According to HSE06 on r2SCAN geometries, an In atom (bonded to 6 O; 3.51 Å from the defect) at an O vacancy holding one H (charge +1; as H on metal; the missing O was bonded to 3 In and 1 Zn; nearest metals Zn at 1.8 Å, In at 2.1 Å, In at 2.5 Å, In at 2.6 Å and Zn at 3.6 Å) in amorphous In-Ga-Zn oxide (In:Ga:Zn = 3:1:2) (remark: such values missed their lab check, which had only other elements; a learned potential made the glass) has a ¹¹⁵In NQCC (C_Q) of -85 MHz.
At the r2SCAN+rVV10 level, the reaction O-H* + SiH(NMe2)3 → O-SiH(NMe2)2* + HNMe2 (first ligand exchange) on silanol-terminated SiO$_{2}$(101) in the α-cristobalite structure, α$_{OH}$ = 4.9 OH/nm² (single silanols only) (1.63 nm² supercell) shows a d(H–N) at the TS (bond formed) of 1.03 Å, a d(Si–O) at the TS (bond formed) of 2.33 Å, a d(O–H) at the TS (bond cleaved) of 2.01 Å, a d(Si–N) at the TS (bond cleaved) of 1.90 Å and a lower-bound estimate of the transition structure's imaginary frequency of 96 cm^-1.
According to r2SCAN meta-GGA, an O atom (bonded to 3 In and 1 Ga; 2.97 Å from the defect) at an O vacancy holding one H (charge +1; as H on metal; the missing O was bonded to 3 In and 1 Ga; nearest metals In at 1.9 Å, In at 2.2 Å, In at 2.6 Å, Ga at 2.7 Å and In at 3.8 Å) in amorphous In-Ga-Zn oxide (In:Ga:Zn = 3:2:1) (remark: such values missed their lab check; a learned potential made the glass) has a ¹⁷O quadrupole coupling C_Q (eQV_zz/h) of 3.35 MHz and an asymmetry parameter of the nuclear quadrupole interaction of 0.20.
According to transition-state theory on rev-vdW-DF2//r2SCAN+rVV10, HfCl4 adsorbed on a full inhibitor layer of aniline (bound by aniline + OH* → C6H6N* + H2O; 4.2 per nm²), less one molecule per cell, on Cu2O(100) with 5.6 bridging OH per nm² (a model of copper's native oxide) (1.43 nm² cell) (remark: not checked against measurements; with estimated vibrations) has an activation energy of non-dissociative desorption at 250 °C (Arrhenius) of 0.96 eV, a log10(k$_{des}$/s⁻¹) for molecular desorption at 150 °C of 5.7, a log10(k$_{des}$/s⁻¹) for molecular desorption at 250 °C of 7.9 and a log10(k$_{des}$/s⁻¹) for molecular desorption at 350 °C of 9.4.
At the GGA-PBEsol level, P42/nmc-phase ZrO$_{2}$ with 12.5% La and 6.25% Ge cation substitution, compensated by vacancies on 3.12% of the O sites (stress-free, Zr$_{26}$La$_{4}$Ge$_{2}$O$_{62}$ SQS supercell, one configuration) (remark: not checked against measurements; the tetragonal cell is distorted, and is tetragonal only on average) shows a shortest edge length of the pseudo-cubic unit cell of 5.130 Å, an intermediate pseudo-cubic cell parameter of 5.174 Å and a maximum pseudocubic lattice parameter of 5.180 Å.
At the PBEsol on r2SCAN+rVV10 geometries level, SrTiO$_{3}$ (perovskite, 8 f.u. cell, 1 Na in place of Sr, 1 F in place of O) (stress-free monoclinic Cm phase, most stable ordering found, pseudocubic frame with a ≤ b ≤ c) (remark: not checked against measurements) shows an average fluorine Born charge along a of -1.14 e, a site-averaged b-axis Born effective charge of fluorine of -1.14 e and a mean Born effective charge Z*$_{cc}$ of F of -2.73 e.
According to rev-vdW-DF2, the band of the P-H stretch of PH2 bonded to Si (2 modes per cell) at the reacting site after the step PH3(g) → PH2* + H* (at two bonded surface atoms (bare Si and bare Si)) on otherwise hydrogen-covered silicon (110) face (1.3 nm² surface cell) (remark: the product may have lower forms) has a harmonic freq. (intensity-weighted avg.) of 2302 cm^-1.
At the r2SCAN ΔSCF on HSE06 geometries level, an O atom (bonded to 1 Si at 1.64 Å and 2 Hf at 2.11 to 2.20 Å; at the SiO2/HfO2 interface nearest the channel's lower face) in a stack of HfO2/SiO2 on Si(110) (remark: atoms' shifts narrowly missed their lab check; one small model of the interface) shows a ΔBE(O 1s) vs. the interior mean of the a-SiO$_{2}$ on the channel's top surface of -0.46 eV.
According to RPBE//rev-vdW-DF2, splitting of chemisorbed TaCl$_{4}$ into adsorbed TaCl$_{3}$ and a chlorine adatom on Al-terminated Al$_{3}$Ta(110) (remark: the program warned about an electronic state) has a reaction barrier measured from the adsorbed reactant of 0.47 eV.
At the ωB97M-V//ωB97X-D3(BJ) level, gaseous MoMeF3 (name: trifluoro(methyl)molybdenum) shows a Mo 4d character of the vertically ionized orbital of 75 %, a F 2p character of the vertically ionized orbital of 17 % and a root-mean-square orbital radius r$_{rms}$ of the electron removed by vertical ionization of 1.3 Å.
At the rev-vdW-DF2 level, the reaction Zn(dmap)* → Zn* + dmap* on Ni(111) (dmap: 1-dimethylamino-2-propoxide) (remark: this method missed its lab check) shows a reaction barrier measured from the adsorbed reactant of 0.62 eV.
At the HSE06 + Boltzmann transport with a constant relaxation time level, MAX-phase GaV$_{2}$C (after r2SCAN structural relaxation) (remark: the same calculation in r2SCAN missed its lab check on Hall coefficients for a constant mean free path) shows a weak-field ordinary Hall coefficient at 295 K with the magnetic field along the a axis of -3.64 ×10⁻¹⁰ m³/C, a normal Hall coefficient at 295 K in a weak magnetic field parallel to c (negative for n-type conduction) of 0.278 ×10⁻¹⁰ m³/C and a direction-averaged initial slope dρ_H/dB of the ordinary Hall resistivity at 295 K (negative if electron-like) of -2.33 ×10⁻¹⁰ m³/C.
At the ωB97M(2)//PBE0-D3(BJ) level, the gas-phase reaction SnMe3(NiPr2) → SnMe3(NHiPr) + propene (remark: not checked against measurements) shows a one-step enthalpy of the transition state relative to the reactants at 298 K of 252.3 kJ mol⁻¹.
According to HSE06 on r2SCAN geometries, a Zn atom (neighbours O at 1.91, 1.92 and 2.00 Å; H at 1.69 Å; nearest metal In at 3.02 Å; 1.69 Å from the defect) at an O vacancy holding two H (charge 0; as two H on metals; the missing O was bonded to 3 In and 1 Zn; nearest metals In at 2.1 Å, Zn at 2.3 Å, In at 2.5 Å, In at 2.6 Å and Zn at 3.4 Å) in amorphous mixed oxide of indium, gallium and zinc in the atomic proportions 1:1:2 (remark: such values missed their lab check; a learned potential made the glass; includes a lasting rearrangement of the glass) has a ⁶⁷Zn NQCC (C_Q) of 34.0 MHz and an asymmetry parameter of the nuclear quadrupole interaction of 0.70.
According to B2GP-PLYP-D3(BJ)//ωB97X-D3(BJ), the gas-phase dissociative electron attachment e⁻ + ZrCl3(dmp) → ZrCl2(dmp) + Cl⁻ (dmp: 3-dimethylaminopropyl) (remark: not checked against measurements) has a thermodynamic threshold energy at 0 K of 1.48 eV.
At the HSE06 hybrid DFT level, wurtzite ZnO with Sr on 25% of the cation sites (stress-free, one quasi-random Zn36Sr12O48 cell) (remark: not checked against measurements) shows a static relative permittivity ε$_{r}$ normal to c at constant strain of 8.94 and a static dielectric constant along c at fixed strain of 10.62.
According to ωB97X-D3(BJ), gaseous CrO2F2 (name: difluorodioxochromium) has a zero-point energy of 0.343 eV, a lowest vibrational frequency in the harmonic approximation of 233 cm^-1 and a highest vibrational frequency in the harmonic approximation of 1179 cm^-1.
At the RPBE level, a Ge dangling bond back-bonded to three Ge atoms near the GeO$_{2}$/Ge(001) interface (0.9 Å into the Ge from interface 1, total charge 0, reaction: Ge• + HF → Ge-F + H) (remark: one path at one site in one model; may include a change elsewhere in the stack; the end is hardly a minimum; not checked against measurements) shows a final-state energy relative to the isolated neutral dangling bond and gas-phase HF of 2.24 eV.
At the ωB97X-D3(BJ) level, gaseous MoO(OH)⁻ (triplet, anion of: hydroxooxomolybdenum) shows an ω_1 (harmonic, 6 modes in ascending order) of 148 cm^-1, an ω_2 (harmonic, 6 modes in ascending order) of 290 cm^-1, an ω_3 (harmonic, 6 modes in ascending order) of 475 cm^-1, an ω_4 (harmonic, 6 modes in ascending order) of 622 cm^-1, an ω_5 (harmonic, 6 modes in ascending order) of 974 cm^-1 and an ω_6 (harmonic, 6 modes in ascending order) of 3967 cm^-1.
According to RPBE on rescaled rev-vdW-DF2 geometries, Ta in place of one Ru atom 4.3 Å below the Al-terminated RuAl(100) surface (remark: the same calculation in rev-vdW-DF2 missed its lab check on pure metals) has a substitution energy E$_{sub}$ (Ta on the Ru site, elemental solid reference states) of 0.45 eV.
According to rev-vdW-DF2, CH$_{3}$NCHC(ads) → CH$_{2}$NCHC(ads) + H(ads) on CoSi(100) with mixed Co/Si termination (remark: not checked against measurements) has a reaction energy E$_{rxn}$, non-interacting separate adsorbates of 0.89 eV.
At the HSE06 on r2SCAN+rVV10 geometries level, antipolar orthorhombic (Pbca) Hf0.5Zr0.5O2 with Mg on 6.25% of the cation sites and compensating vacancies on 3.12% of the O sites (stress-free, one quasi-random Hf15Zr15Mg2O62 cell) (remark: not checked against measurements) shows an E$_{HOMO}$ − E$_{HOMO}$(polar Pca2_1 phase), anion-aligned of -0.06 eV and a conduction band minimum relative to that of the polar Pca21 phase (aligned at the anions) of -0.06 eV.
At the r2SCAN meta-GGA level, beryllium-doped wurtzite ZnO (25% of cation sites) ((0001) film, in-plane biaxial strain -1%, a single quasi-random Zn$_{36}$Be$_{12}$O$_{48}$ configuration) (remark: not checked against measurements) shows a static relative permittivity ε$_{r}$ normal to c at constant strain of 8.41 and a static dielectric constant along c at fixed strain of 10.25.
According to transition-state theory with Eckart tunneling on ωB97M-V//ωB97X-D3(BJ), the gas-phase reaction Hf(CH3O)(MeCp)2(CH3) + Si(NH2)4 → Hf(CH3O)(MeCp)2(NH2) + Si(CH3)(NH2)3 (second reactant: a molecular model of an amino group; surface modeled: silicon nitride) (remark: not checked against measurements; another of the model's groups binds in the highest saddle, which may lie too low; part of the path wasn't followed, so the barrier may be higher) has a common logarithm of the limiting high-pressure reaction probability per collision at 100 °C of -21.6, a common logarithm of the limiting high-pressure reaction probability per collision at 200 °C of -18.7, a common logarithm of the limiting high-pressure reaction probability per collision at 300 °C of -16.7 and a common logarithm of the limiting high-pressure reaction probability per collision at 400 °C of -15.4.
At the HSE06 on r2SCAN geometries level, a Zn atom (bonded to 4 O; 3.35 Å from the defect) at an O vacancy holding two H (charge +2; as one H on metal and a hydroxyl; the missing O was bonded to 4 In; nearest metals In at 2.3 Å, In at 2.3 Å, In at 2.3 Å, In at 2.6 Å and Ga at 3.6 Å) in reduced-density amorphous InGaZnO$_{4}$ (ρ = 5.53 g cm⁻³) (remark: such values missed their lab check; a learned potential made the glass) shows a ⁶⁷Zn NQCC (C_Q) of 24.5 MHz.
According to GGA-PBEsol, polar orthorhombic (Pca21) HfO2 with Ti on 12.5% of the cation sites ((001) film at -2% biaxial strain, one quasi-random Hf28Ti4O64 cell, single domain, axis 1 the long one and 3 along the polarization as counted from fluorite) (remark: not checked against measurements) has an elastic stiffness C$_{44}$ of 89 GPa, an elastic stiffness C$_{55}$ of 99 GPa and an elastic stiffness C$_{66}$ of 147 GPa.
At the r2SCAN-D4//rev-vdW-DF2 level, solid C3H9B (SMILES CB(C)C) (molecular solid crystallizing in C2/c, primitive cell containing 4 formula units) (remark: the same calculation in rev-vdW-DF2 missed its lab check on differences between like compounds; the volume may be wrong, to judge by measurements) shows an E$_{sub}$ (no ZPE or thermal corrections) of 32.5 kJ mol⁻¹, a subl. enthalpy (298 K) of 27.3 kJ mol⁻¹ and a ΔE$_{disp}$ (D4 part of the static sublimation energy) of 20.6 kJ mol⁻¹.
According to PBEsol on HSE06 geometries, a vacancy on the In sublattice (VIn) in cubic In$_{2}$O$_{3}$ (charge -2, spin 1/2, on the In site with 6 O at a mean 2.19 Å, about C1 symmetry, nucleus: O with 3 In at 2.20 to 2.28 Å, with the most spin) (remark: this charge is never the stable one) has a ¹⁷O isotropic hyperfine coupling constant of -24.1 MHz, an A$_{dip}$(¹⁷O) (A∥ = A$_{iso}$ + 2A_dip) of -80.8 MHz, a quadrupolar coupling constant χ of oxygen-17 of -7.34 MHz and a spin density integrated over the atom's Voronoi cell of 0.562 electrons.
At the ωB97X-D3(BJ) level, the gas-phase reaction HfCl4 + SiH3OH → Hf(OSiH3)Cl3 + HCl (second reactant: a molecular model of a lone silanol, in its smallest model; surface modeled: silica) shows a distance between the Hf and Cl atoms of the reacting bond in the first reactant of 2.31 Å, a Hf–Cl Mayer bond order in the first reactant (reacting bond) of 1.17, a Hirshfeld charge of Hf in the first reactant of 0.66 e, a R_H–O (reacting bond in reactant 2) of 0.96 Å and a Mayer bond order of the second reactant's reacting hydrogen–oxygen bond of 0.94.
According to ωB97M-V/SMD//B3LYP-D4 with no outer waters, the aqueous equilibrium [GaF5]²⁻ + F⁻ ⇌ [GaF6]³⁻ (remark: this method missed its lab check; the method's mean absolute error on like measurements is 8.1 log units) has a log10 of the complex formation constant at 25 °C of 4.0 and a ΔG° of reaction at 25 °C of -23.1 kJ mol⁻¹.
According to r2SCAN+rVV10, a 5-layer stack of WS2 in AbA BcB CaC AbA CaC stacking (sites lettered from the bottom, anions in capitals) (remark: not checked against measurements) has an interlayer binding energy E$_{b}$ per interface of 22.32 meV/Å^2.
According to ωB97M-V/C-PCM//B3LYP-D4, OH⁻ attack on a Si(OH)$_{3}$-N(CH$_{3}$)$_{2}$ cluster representing SiCN with Si–N bond rupture in aqueous medium (3 additional explicit water molecules, 1 M etchant, associative mechanism) (remark: this method missed its lab check; ωB97M-V's Si-N barriers are far below those from measured etch rates) has an overall free-energy barrier ΔG‡ (25 °C, largest climb from the reactants or any earlier minimum) of 42.2 kJ mol⁻¹ and a log10 of the per-bond transition state theory rate in s⁻¹ at 25 °C in 1 M etchant of 5.4.